Calculated properties

| compound | symmetry | case | theory | remark | result | lab value |
|---|---|---|---|---|---|---|
| CaAg$_2$ | No. 74 | $\mathrm{Y_{Ca}}$ center, sublattice concentration 1/8 | DFT-PBEsol | - | substitution energy 0.04 eV | - |
| LaY$_5$Bi$_6$ | No. 12 | (010) surface plane, 20.0 Å thick film | DFT-PBEsol | - | density of states within about 0.2 eV of the Fermi level 0.245 states/eV per atom | - |
| Cs2RuF2Br4 | I4/mmm | - | mBEEF | - | calculated band gap 1.02 eV | - |
| YSc$_2$Al | No. 99 | (110) surface plane, 9.4 Å thick film | DFT-r2SCAN | - | work function 3.13 eV | - |
| delta-WN | No. 187 | $\mathrm{Zn_{W}}$ center, sublattice concentration 1/18 | r2SCAN+SOC | doubtful: it includes the strain energy of another functional's geometry | substitution energy -1.09 eV | - |
| SrMgAu$_5$ | No. 119 | - | PET-OMAD-S (machine-learned potential) | without LO-TO splitting | highest zone-center phonon frequency 289 cm⁻¹ | - |
| YAgS$_2$ | No. 12 | (100) surface plane, 13.0 Å thick film | PET-OMAD-S+D3(BJ) (machine-learned potential) | - | surface energy 0.69 J/m² | - |
| K$_2$NaZnF$_6$ | No. 87 | $\mathrm{Cd_{Zn}}$ center, sublattice concentration 1/4 | DFT-r2SCAN | - | density of states within about 0.4 eV of the Fermi level 0.536 states/eV per atom | - |
| Co$_2$NiAl$_3$ | No. 123 | - | MEAM (force field) | - | volume 11.8 Å³ per atom | - |
| PdCu$_3$ | No. 194 | (0001) surface plane, 8.4 Å thick film | DFT-HSE06 | doubtful | density of states within about 0.2 eV of the Fermi level 0.241 states/eV per atom | - |
| Ca4Mg4SiGe3 | I4mm | - | DFT-r2SCAN | - | calculated band gap 0.32 eV | - |
| Zn$_2$Ge$_2$Sb$_3$As | No. 5 | - | DFT-HSE06 | - | energy of mixing from ZnGeAs2 and ZnGeSb2 in the I-42d structure 13.04 meV/atom | - |
| MnFe$_7$ | No. 139 | - | MVS | doubtful: the result may owe much to the strain of another method's geometry | density of states within about 0.4 eV of the Fermi level 0.714 states/eV per atom; spin polarisation near the Fermi level -65.30 %; largest spin moment on one atom 3.377 μB | - |
| Ba$_2$V$_5$O$_9$ | No. 123 | $\mathrm{S_{O}}$ center (site 4 of 4), sublattice concentration 1/18 | vdW-DF2 | - | density of states within about 0.4 eV of the Fermi level 0.423 states/eV per atom | - |
| MgSc2CSn | P2/m | Cd substituting for Mg, 1 in 6 | DFT (LDA) | - | density of states within about 0.4 eV of the Fermi level 0.240 states/eV per atom | - |
| NbAgIn2 | P4/mmm | - | PBEsol+DMFT | - | largest lasting moment of a d shell in the paramagnet 0.147 μB; largest instantaneous moment of a d shell 1.779 μB | - |
| Hf$_2$ZrSe$_4$Te$_2$ | No. 8 | - | rev-vdW-DF2 | - | formation energy -1.18 eV per atom | - |
| YAl3C3 | P63/mmc | - | HSEsol | - | calculated widest gap near the Fermi level 0.552 eV; calculated gap between filled and empty levels 0.552 eV | - |
| MnGa2O4 | C2/m | - | PET-OMat-S (machine-learned potential) | not the ground state | volume 11.3 Å³ per atom | - |
| LiNbO3-type ZnTiO$_3$ | - | $\mathrm{W_{Zn}}$ center, sublattice concentration 1/8 | DFT-r2SCAN | - | calculated widest gap near the Fermi level 2.304 eV; calculated gap between filled and empty levels 0.524 eV | undoped ZnTiO3 (R-3): band gap = 3.06 eV |
| BaGa3Al | I4mm | (100) surface, 13.6 Å film | WC | - | work function 3.49 eV | - |
| Ta$_2$MoGa | No. 123 | (110) surface plane, 9.4 Å thick film | rMS-RPBEl | - | work function 4.77 eV | - |
| BeP$_2$ | No. 14 | neutral $\mathrm{H_{i}}$ center, beryllium-rich, 24 atoms/cell | MACE-MPA-0 (machine-learned potential) | - | formation energy 0.86 eV | - |
| BaAuIn$_2$Si | No. 107 | neutral $\mathrm{Si_{Au}}$ center, 25-atom supercell | SOGGA | - | density of states within about 0.4 eV of the Fermi level 0.352 states/eV per atom | - |